First-principles data

Formula	Symmetry	Case	Functional	Remark	Result
3C-carborundum	F$\bar{4}$3m	$\mathrm{Li_{Si}}$, charge state 0, 3 unpaired spins	r2SCAN + T-matrix and Boltzmann transport	this method missed its lab check; leaves out scattering by the defect's spin or reorientation; may not be converged in the phonon mesh; the change in the bonds probably reaches beyond the atoms calculated; rough, as it's largely extrapolated to long waves	lattice thermal conductivity at 300 K (1e21 defects/cm³) 91.9 W/(m K)
wurtzite aluminium nitride	P6$_{3}$mc	$\mathrm{C_{N}}$, neutral defect, S = 1/2, concentration 1 × 10²⁰ cm⁻³, directionally averaged	r2SCAN + T-matrix and Boltzmann transport	this method missed its lab check; leaves out scattering by the defect's spin or reorientation	lattice thermal conductivity at 300 K (with only the defect's mass change) 343 W/(m K); lattice thermal conductivity at 300 K (with only the defect's force-constant change) 126 W/(m K)